First-principles data

Formula	Space group	Theory	Electron effective mass m* [m_e]
Al2In2GaP3As2	Pm	LDA	0.11